First-principles data

At the r2SCANh level, In(SeH)Se in #33 shows a calculated direct band gap of 2.31 eV, a calculated E<sub>g</sub> (with SOC) of 2.27 eV, a ρ of 4.51 g/cc and an energy above the lowest-energy combination of other phases of 26 meV atom⁻¹. According to DFT (r2SCAN), a neutral missing barium atom in barium magnesium cadmium telluride BaMgCdTe<sub>3</sub> in #63 (Ba-rich) has a defect formation enthalpy ΔH<sub>f</sub> of 5.23 eV.